Crystal  Case  Theory  Remark  Result
Zr(NEtMe)4 adsorbed on α-quartz SiO2(0001) with 9.7 geminal silanols per nm²  coverage 0.70 per nm², intact  ωB97M-V//r2SCAN+rVV10  the same calculation in r2SCAN+rVV10 missed its lab check; at best metastable, as a reacted form is lower in r2SCAN+rVV10  E_slab+ads − E_slab − E_ads,free -0.90 eV
atomic H adsorbate on Si(111) capped with one Cl per top Si atom  coverage of 0.87 × 10¹⁴ cm⁻²  rev-vdW-DF2//r2SCAN+rVV10  not checked against measurements; at best metastable, as a reacted form is lower in r2SCAN+rVV10; a bond of the surface opens  E_slab+ads − E_slab − E_ads,free -0.65 eV; E(adsorbate/surface) − E(surface) − ½E(H2) 1.78 eV
NH3 on amorphous Si3N4 (4.3 F and 4.3 NH per nm²)  not dissociated, surface concentration 0.86E14 cm-2  RPA@PBEsol//r2SCAN+rVV10  not checked against measurements; one small patch, and a learned potential made the glass; the surface is metastable, as it has a lower form  E_slab+ads − E_slab − E_ads,free -0.67 eV
adsorbed Cl atom on Mo(111)  -  RPBE//rev-vdW-DF2  the same calculation in rev-vdW-DF2 missed its lab check  chemisorption or physisorption energy (negative if bound) -3.90 eV; ΔE_form (ref. HCl(g) and H2(g)) -1.70 eV
CH3/hydroxylated m-HfO2(-111), OH density 2.3 nm⁻² terminal and 2.3 nm⁻² bridging  not dissociated, surface concentration 0.76E14 cm-2  rev-vdW-DF2//r2SCAN+rVV10  not checked against measurements  E_slab+ads − E_slab − E_ads,free -0.46 eV
atomic Cl adsorbed on amorphous Al2O3 with 7.2 F per nm²  coverage of 0.90 × 10¹⁴ cm⁻²  r2SCAN+rVV10  not checked against measurements; one small patch, and a learned potential made the glass; the surface is metastable, as it has a lower form; a bond of the surface opens  E_slab+ads − E_slab − E_ads,free -0.92 eV; E(adsorbate/surface) − E(surface) − ½E(Cl2) 0.39 eV
C2H2 adsorbate on Ru(0001)  -  optB88-vdW//rev-vdW-DF2  the same calculation in rev-vdW-DF2 missed its lab check  chemisorption or physisorption energy (negative if bound) -3.00 eV; ΔE_form (ref. CH4(g) and H2(g)) 1.43 eV
HBr on AlN(0001), top Al atoms three-quarters NH2-terminated and one-quarter NH3-terminated  not dissociated, surface concentration 1.00E14 cm-2  HSE06-D3//r2SCAN+rVV10  not checked against measurements; the slab has an unscreened polarization field; at best metastable, as a reacted form is lower in r2SCAN+rVV10  E_slab+ads − E_slab − E_ads,free -0.24 eV
HMe-amd adsorbed on Ni(111)  HMe-amd: N,N'-dimethylacetamidine  RPBE//rev-vdW-DF2  the same calculation in rev-vdW-DF2 missed its lab check  chemisorption or physisorption energy (negative if bound) 0.19 eV; ΔEf (vs. CH4(g), NH3(g), H2(g)) 5.51 eV
adsorbed Cl atom on Si-terminated tetragonal MoSi2(112) in the presence of preadsorbed F (9.7 atoms nm⁻²)  cell cross-section 1.24 nm^2  r2SCAN+rVV10//rev-vdW-DF2  the same calculation in rev-vdW-DF2 missed its lab check on clean surfaces; the surface itself rearranges; the layer rearranges into a higher form than its reference, and a lower one may exist; may include a further rebuilding of the surface  chemisorption or physisorption energy (negative if bound) -2.94 eV; ΔΔE_ads vs. clean surface (positive = weaker binding) 0.94 eV
CH3C(CH3)O adsorbate on Co(0001)  -  RPBE//rev-vdW-DF2  the same calculation in rev-vdW-DF2 missed its lab check  chemisorption or physisorption energy (negative if bound) 0.34 eV; ΔEf (vs. CH4(g), H2O(g), H2(g)) 3.52 eV
GaEt3 adsorbed on hydroxylated anatase TiO2(001), with 4.7 terminal OH per nm²  not dissociated, surface concentration 0.78E14 cm-2  ωB97M-V//r2SCAN+rVV10  not checked against measurements; the real surface's reconstruction is left out  E_slab+ads − E_slab − E_ads,free -1.06 eV